DFT results

formula & space group & method & remark & top optical phonon [cm⁻¹] \\
\hline
MgHgS2 & Pna21 & PET-OMat-S (machine-learned potential) & without LO-TO splitting & 339 \\
TiMoN & I4$_1$md & MACE-MPA-0 (machine-learned potential) & without LO-TO splitting & 527 \\
Sc$_2$FeC$_2$ & C2/m & DFT-PBEsol & without LO-TO splitting & 753 \\
MgCdZn$_4$O$_6$ & C2/m & DFT-PBEsol & without LO-TO splitting & 539 \\
CaAg$_2$S$_2$ & P$\bar{3}$m1 & DFT-PBEsol & without LO-TO splitting & 259 \\
CuAl$_2$Se$_4$ & I$\bar{4}$2m & DFT-PBEsol & without LO-TO splitting & 393 \\
V$_4$Mo$_5$ & C2/m & MACE-MPA-0 (machine-learned potential) & without LO-TO splitting & 275 \\
SnGe$_4$SSe$_4$ & R3m & PET-OMAD-S (machine-learned potential) & without LO-TO splitting & 240 \\
Bi$_5$Se$_8$ & F$\bar{4}$3m & DFT-PBEsol & without LO-TO splitting & 170 \\
TaVCrC2 & R3m & DFT-PBEsol & without LO-TO splitting & 678 \\
Ag2HgGeSe2Te2 & Fmm2 & PET-OMAD-S (machine-learned potential) & without LO-TO splitting & 235 \\
BaMgPdAl & R3m & DFT-PBEsol & without LO-TO splitting & 302 \\
Ti$_4$C$_2$AsP & P$\bar{6}$m2 & PET-OMat-S (machine-learned potential) & without LO-TO splitting & 567 \\
FePdNi & I4mm & EAM (force field) & without LO-TO splitting & 252 \\
Rb$_2$NbF$_2$Br$_4$ & C2/m & PET-MAD-S 1.6 (machine-learned potential) & without LO-TO splitting & 594 \\
Fe2Pd3Au & P4/mmm & DFT-PBEsol & without LO-TO splitting & 256 \\
CdSn$_4$Te$_5$ & I4/mmm & DFT-PBEsol & without LO-TO splitting & 122 \\
Mo$_2$RhNi & Pmmm & PET-OMat-S (machine-learned potential) & without LO-TO splitting & 238 \\
LiNbIrAl & F$\bar{4}$3m & DFT-PBEsol & without LO-TO splitting & 451 \\
AlHfNbO$_6$ & P4$_2$nm & MACE-MPA-0 (machine-learned potential) & without LO-TO splitting & 778 \\
FeCo$_5$Ga$_4$ & P4/mmm & PET-OMat-S (machine-learned potential) & without LO-TO splitting & 277 \\
Pd$_8$Cu & I4/mmm & PET-OMat-S (machine-learned potential) & without LO-TO splitting & 194 \\
MgAu$_3$Zn$_4$ & C2/m & DFT-PBEsol & without LO-TO splitting & 280 \\
TiNbCAs & P-6m2 & PET-MAD-S 1.6 (machine-learned potential) & without LO-TO splitting & 546 \\
Ag$_2$CuAl$_2$ & R$\bar{3}$m & DFT-PBEsol & without LO-TO splitting & 293 \\
HfAgZn & I4mm & PET-OMAD-S (machine-learned potential) & without LO-TO splitting & 182 \\
Au$_3$In$_4$Sb$_2$ & Immm & PET-OMat-S (machine-learned potential) & without LO-TO splitting & 121 \\
NbMo2 & P-3m1 & DFT-PBEsol & without LO-TO splitting & 258 \\
Mg$_4$RhCu & I422 & PET-MAD-S 1.6 (machine-learned potential) & without LO-TO splitting & 286 \\
La$_2$PtAl & R3m & DFT-PBEsol & without LO-TO splitting & 293 \\
SrScAgSSe2 & Cmcm & PET-OMat-S (machine-learned potential) & without LO-TO splitting & 272 \\
Sr2PdNiAs4 & Amm2 & SevenNet-l3i5 (machine-learned potential) & without LO-TO splitting & 216 \\